Task: estimate the DFT-r2SCAN result for Hf2MoCr3 (No. 166).
Answer: formation energy from the elements 0.04 eV/atom

Q: What does DFT-r2SCAN give for Ca3Ir2Al2 (No. 57)?
A: The formation energy from the elements is -0.62 eV/atom.

Q: What does r²SCAN+U give for ZnNiAs2O7 (No. 14)?
A: The formation energy from the elements is -1.47 eV/atom.

Task: estimate the r²SCAN+rVV10 result for Ba2TeBr2 (No. 164).
Answer: formation energy from the elements -2.35 eV/atom

Q: What does DFT-r2SCAN give for TiV2Sb (P42/mmc)?
A: The formation energy from the elements is -0.31 eV/atom.

Q: What does r²SCAN+rVV10 give for SrHfAs2 (No. 160)?
A: The formation energy from the elements is -1.26 eV/atom.

Q: What does r²SCAN+U give for Ba4NiRe2O12 (No. 166)?
A: The formation energy from the elements is -2.56 eV/atom.

Q: What does DFT-r2SCAN give for Y5PtIn4 (No. 123)?
A: The formation energy from the elements is -0.75 eV/atom.

Q: What does r²SCAN+rVV10 give for LaCuBr4 (C2/c)?
A: The formation energy from the elements is -1.60 eV/atom.

Task: estimate the r²SCAN+U result for Sr3Fe2IrO9 (No. 164).
Answer: formation energy from the elements -2.21 eV/atom

Task: estimate the r²SCAN+rVV10 result for SnF4 (Cmmm).
Answer: formation energy from the elements -2.60 eV/atom
As measured, SnF4 (I4/mmm) has a formation enthalpy of -1188 kJ/mol (298.15 K).

Q: What does r²SCAN+rVV10 give for Y4Sb2PSe (No. 10)?
A: The formation energy from the elements is -1.69 eV/atom.

Q: What does r²SCAN+rVV10 give for K2Ho2US6 (No. 12)?
A: The formation energy from the elements is -2.08 eV/atom.

Task: estimate the r²SCAN+U result for Y2MgCoO6 (No. 14).
Answer: formation energy from the elements -2.90 eV/atom

Task: estimate the DFT-r2SCAN result for Ca2AgAl (No. 123).
Answer: formation energy from the elements -0.23 eV/atom

Task: estimate the DFT-r2SCAN result for Pt3Au (No. 166).
Answer: formation energy from the elements 0.03 eV/atom

Q: What does DFT-r2SCAN give for Mg2Pd3Ag (No. 164)?
A: The formation energy from the elements is -0.54 eV/atom.

Task: estimate the DFT-r2SCAN result for RuRhPt6 (No. 123).
Answer: formation energy from the elements 0.00 eV/atom

Task: estimate the r²SCAN+rVV10 result for C9H14N2O4Pt (P-1).
Answer: formation energy from the elements -0.37 eV/atom

Task: estimate the r²SCAN+rVV10 result for C5H18Cl3N5O3RuS (No. 4).
Answer: formation energy from the elements -0.51 eV/atom

Task: estimate the r²SCAN+rVV10 result for NiCoTe2 (No. 115).
Answer: formation energy from the elements -0.09 eV/atom

Q: What does r²SCAN+U give for Cu3MgCr4O12 (No. 204)?
A: The formation energy from the elements is -1.70 eV/atom.

Q: What does r²SCAN+rVV10 give for Cs2LiRhI6 (P-3m1)?
A: The formation energy from the elements is -1.14 eV/atom.

Q: What does r²SCAN+rVV10 give for KNaIn2Br6 (No. 146)?
A: The formation energy from the elements is -1.27 eV/atom.

Task: estimate the r²SCAN+rVV10 result for C14H12O8SZn (No. 13).
Answer: formation energy from the elements -0.51 eV/atom

Task: estimate the DFT-r2SCAN result for Sr2Ag3In4Sn (No. 115).
Answer: formation energy from the elements -0.37 eV/atom

Q: What does DFT-r2SCAN give for ScZrIn2 (No. 47)?
A: The formation energy from the elements is -0.48 eV/atom.

Task: estimate the r²SCAN+rVV10 result for K2LiAsS4 (Fddd).
Answer: formation energy from the elements -0.96 eV/atom

Task: estimate the DFT-r2SCAN result for Ti2MnFeIr2Ga2 (P-4m2).
Answer: formation energy from the elements -0.61 eV/atom

Task: estimate the DFT-r2SCAN result for Ti4CoGa3 (No. 25).
Answer: formation energy from the elements -0.42 eV/atom

Task: estimate the DFT-r2SCAN result for La6Pt3Ag (No. 11).
Answer: formation energy from the elements -0.81 eV/atom

Q: What does r²SCAN+U give for RhMoO4 (I41md)?
A: The formation energy from the elements is -1.59 eV/atom.